Calculated properties

the splitting of the silicon model compound Si(OH)₃-SiF₃ at the Si-Si bond by the HF₂⁻ anion in water (extra explicit waters: 3, etchant: 1 M, mechanism: associative) was studied in LC-ωPBE-D3(BJ)/SMD//B3LYP-D4 (remark: this method missed its lab check; the change with temperature is unreliable), where its log10 of the Eyring rate per bond in s⁻¹ (80 °C, 1 mol/L of etchant) equals 6.2.

Within rev-vdW-DF2, the reaction CH3C* → CH3* + C* on Al/Cu-terminated θ-CuAl2(101) (remark: not checked against measurements; the surface itself rearranges) is found to have a reaction energy (each species adsorbed separately) of 0.03 eV.

Within r2SCAN+rVV10, Cl/Ir(100) with 6.8 Cl atoms nm⁻² adsorbed on the originally clean surface (1.18 nm^2 surface supercell) is found to have a number of broken back bonds in the cell of 0.

The reaction Hf* + 4 F* + 2 Si(CH3)3(OCH3)(g) → HfF2(OCH3)2(g) + 2 SiF(CH3)3(g) at the added Hf atom (originally bonded to 6 F) on (100) surface of HfF₄ with one extra HfF₄ unit (1.52 nm^2 surface supercell) was studied in rev-vdW-DF2//r2SCAN+rVV10 (remark: r2SCAN+rVV10 missed its lab check on which materials etch), where its overall reaction energy per atom removed equals 1.13 eV.

The band of the bend of OH bonded to Si (mixed with the Si-O stretch of OH bonded to Si; motion of the slab's own bonds; the higher in wavenumber of 2 such; one mode per cell) at the reacting site before the step O-MoCl4* + H2O → O-MoCl3(OH)* + HCl (earlier: MoCl5 binds at O-H and loses Cl as HCl) on low-cristobalite SiO₂(101) (single-silanol coverage: 4.9 nm⁻²) (supercell cross-section 1.6 nm²) was studied in r2SCAN+rVV10 (remark: such values missed their lab check in r2SCAN+rVV10), where its harmonic wavenumber equals 986 cm-1.

Within r2SCAN-D4/SMD//B3LYP-D4, the aqueous oxidation of the Si-H bond of Si(SiH3)F2-H (a cluster model of silicon) by ClO⁻ (3 further explicit waters, etchant at 1 mol/L, multistep oxidation) (remark: this method missed its lab check; only the oxidant's O transfer was searched, and its Cl transfer may be much faster) is found to have a Gibbs energy barrier at 25 °C (largest rise from the reactants or any minimum reached first) of 46.7 kJ/mol and a log10 of the Eyring rate per bond in s⁻¹ (25 °C, 1 mol/L of etchant) of 4.6.

Within r²SCAN, Ga substituting for Si at an a-type threading edge dislocation (TED) in silicon carbide [P6₃mc] (4H stacking, [0001] line with b = 1/3⟨11-20⟩, glide on (11̄00), lowest-energy reconstruction found for the core, single defect per 10.1 Å length of dislocation) is found to have a distance from Ga to its nearest atom (at the core, charge -1) of 2.00 Å, a Löwdin charge of Ga (at the core, charge -1) of 0.44 e, a distance of its best site from the core's centre (charge -1) of 0.9 Å and an excess Voronoi volume of its best site in the clean core (charge -1) of 36.3 %.

Within r²SCAN, an O atom (bonded to 3 Ga; 3.34 Å from the defect) at interstitial H (charge -1; as a hydroxyl; nearest metals Ga at 2.4 Å, Ga at 2.5 Å, In at 2.6 Å, Ga at 2.8 Å and In at 3.2 Å) in a-InGaZnO (In:Ga:Zn = 2:3:1) (remark: not checked against measurements; a learned potential made the glass; the structure isn't a minimum in HSE06; metals trap two of the electrons, and in HSE06 such forms are almost never as stable as charge +1; without the cell's charged background, about 0.2 eV higher per unit of positive charge; with the core hole its sign may differ) is found to have an initial-state O 1s binding-energy shift (relative to its element's mean in the defect-free film) of 0.24 eV and an initial-state O 1s binding-energy shift (relative to the same atom without the defect) of 0.28 eV.

F on O's site next to La on Zr's site in monoclinic ZrO2 [P21/c] (charge +1, spin 1/2, on the O site with 3 Zr at a mean 2.09 Å, about C1 symmetry, nucleus: O with 2 Zr at 2.06 to 2.12 Å, 1 O at 2.10 Å and 1 La at 2.36 Å, with the most spin) was studied in HSE (remark: a lower, rearranged state exists), where its net p spin on the atom (in its PAW sphere) equals 0.422 electrons.

Sodium in an interstitial position in hexagonal gallium nitride (charge state +1) was studied in GGA-PBEsol, where its distance from Na to N (the 3 nearest N) equals 2.12 Å, its stretching force constant between Na and N (the 3 nearest N) equals 5.9 eV/Å², its distance from Na to Ga (the 3 nearest Ga) equals 2.27 Å, its stretching force constant between Na and Ga (the 3 nearest Ga) equals 7.6 eV/Å², its distance from Na to N (the 4th to 6th nearest N) equals 2.41 Å and its stretching force constant between Na and N (the 4th to 6th nearest N) equals 0.9 eV/Å².

Within HISS, Si on C's site near the interface of nitrided SiO2 on the polar faces of 4H-SiC (0.4 Å into the 4H-SiC from interface 2, the C face, (000-1), of 4H-SiC against nitrided SiO2, at a site bonded to 1 O + 3 Si, Fermi level at the VBM of 4H-SiC, against Si and graphite) (remark: one site in one model; a charge may be bound only by the small cell; not checked against measurements) is found to have a formation energy (charge -1) of 4.23 eV and a formation energy (charge -2) of 8.71 eV.

Within harmonic transition-state theory on RPBE//rev-vdW-DF2, the reaction Ru(chd)(CO)3* → Ru(cyclo[CH2CHCHCHCHCH])(CO)3* + H* on Ru(10-15) (chd: 1,3-cyclohexadiene) (remark: an adsorbate's ring lies on the surface, and has nearly left its metal; the barrier may be far too high, as the path may not begin at the reactant's lowest pose; it probably has a faster way to split) is found to have a log10 of the backward rate constant in s⁻¹ (300 °C, per site at unit coverages) of -4.8.

C on O's site in hexagonal La2O3 [P-3m1] (net spin 0 μB at charge +6 and 1 μB at charge +5, in a metastable form at charge +5) was studied in HISS (remark: it has rearranged away from the named sites; one charge is never the lowest (negative U); an unsure charge correction; one vibration describes it poorly; such barriers missed their lab check, and real ones can be far lower), where its Marcus capture barrier (electron capture at charge +6) equals 0.23 eV.

planar-constrained hexagonal h-AlN with 25% of the cations replaced by Be and 25% by Si (cell and ions relaxed to zero stress, single Al₂₄Be₁₂Si₁₂N₄₈ SQS cell) was studied in r2SCAN+rVV10, where its effective coordination number of Al equals 4.3, its mean bond length of Al equals 1.907 Å, its effective coordination number of Be equals 3.2, its mean bond length of Be equals 1.766 Å, its effective coordination number of Si equals 4.0 and its mean bond length of Si equals 1.783 Å.

the step Al(CH₃CH(CH₂)CH₃)Cl₂* → AlCl₂* + CH₃CH(CH₂)CH₃* on the Al/Ru-terminated RuAl(110) surface was studied in harmonic transition-state theory on rev-vdW-DF2 (remark: this method missed its lab check on barriers), where its log10 of the forward rate constant in s⁻¹ (200 °C) equals 7.3, its log10 of the forward rate constant in s⁻¹ (300 °C) equals 8.3, its log10 of the forward rate constant in s⁻¹ (400 °C) equals 9.0, its log10 of the backward rate constant in s⁻¹ (300 °C, per site at unit coverages) equals 8.5 and its log10 of the reaction probability per collision from the gas (300 °C) equals 0.0.

An unsupported 2.98-nm-thick nanosheet with (101̄0) faces, made of cobalt [P6₃/mmc] (28 atomic layers thick, outermost Co layer on each side 0.71 Å from the subsurface layer before relaxation) was studied in RPBE on rescaled PBEsol geometries (remark: a lower magnetic state may have been missed), where its density of states at the Fermi level equals 0.928 states/(eV atom).

Within r2SCAN+rVV10, the band of the O-H stretch of OH bonded to three Al (one mode per cell) at the reacting site after the step O-H* + HfCl4 → O-HfCl3* + HCl on hydroxylated α-Al₂O₃(11̄02) with terminal and bridging OH densities of 4.1 and 4.1 nm⁻² (supercell cross-section 1.2 nm²) (remark: such values missed their lab check in r2SCAN+rVV10; the product may have lower forms) is found to have a harmonic wavenumber of 3761 cm-1, an anharmonic wavenumber (Morse estimate) of 3574 cm-1 and a harmonic wavenumber with D in place of H of 2737 cm-1.

HCOOH* → CHOH* + O* on Mo(110) already carrying 1.7 × 10¹⁴ (CH₃)₃CN/cm² (cell cross-section 1.75 nm^2) was studied in rev-vdW-DF2, where its O-C distance in the transition state (breaking bond) equals 1.93 Å, its magnitude of the transition state's imaginary frequency (rigid slab) equals 330 cm-1, its net Bader charge on the adsorbate in the transition state equals -1.17 e and its zero-point correction to the forward barrier equals -0.05 eV.

Within HSE, N on O's site near the interface of amorphous Al2O3 on amorphous InGa3Zn2O8 (6.3 Å into the amorphous InGa3Zn2O8 from interface 1, at a site bonded to 1 Ga + 2 In + 1 Zn) (remark: one site in one model; this method missed its lab check) is found to have an isotropic N-14 hyperfine coupling of the atom with the most spin (charge state 0) of 26.4 MHz.

Within ωB97X-D3(BJ), the vapor-phase protonolysis of Ir(acac)(CO)₂ with PH₃, yielding Ir(PH₂)(CO)₂ + 4-hydroxypent-3-en-2-one (Hacac: acetylacetone (enol), acac: acetylacetonate) is found to have a Ir-O distance (reacting bond in the first reactant) of 2.04 Å, a Ir-O Mayer bond order (reacting bond in the first reactant) of 0.94, a Hirshfeld charge on the Ir in the first reactant of 0.09 e, a H-P distance (reacting bond in the second reactant) of 1.42 Å and a H-P Mayer bond order (reacting bond in the second reactant) of 0.98.

Within PBE0-D3(BJ)/SMD//B3LYP-D4, the aqueous cleavage of the W-O bond of WO2(OH)-OWO2OH (a cluster model of WO3) by F⁻ (4 further explicit waters, etchant at 1 mol/L, a path on which the metal first binds the new group) (remark: this method missed its lab check; the change with temperature is unreliable; the metal has fewer neighbors than in many solids, so may react far more easily than its film; the metal may hold too few waters; ωB97M-V's barriers on metals are below measured ones; forms with a further bridge, which can be much lower, were left out) is found to have a log10 of the Eyring rate per bond in s⁻¹ (80 °C, 1 mol/L of etchant) of 7.6.

CO on clean ZrN(100) (0.73 intact molecules per nm²) was studied in vdW-DF2 (remark: the same calculation in r2SCAN+rVV10 missed its lab check), where its adsorption energy (negative if bound) equals -0.90 eV.

S on O's site next to Sc on Hf's site in monoclinic HfO2 [P21/c] (charge +3, on the O site with 3 Hf at 2.04 to 2.14 Å, atom: Sc with 6 O at 2.02 to 2.39 Å and 1 S at 2.48 Å, part of the defect) was studied in PBEsol ΔSCF on r2SCAN geometries (remark: such values missed their lab check, which had only other elements), where its core-level Sc 2p binding-energy shift (relative to Sc on Hf's site at charge -1) equals 0.51 eV.

the gas-phase ligand exchange WO2Cl2 + Al(N(CH3)2)3 → WO2(N(CH3)2)Cl + Al(N(CH3)2)2Cl was studied in PW6B95-D3(BJ)//ωB97X-D3(BJ) (remark: not checked against measurements), where its reaction enthalpy at 298 K equals -72.5 kJ/mol.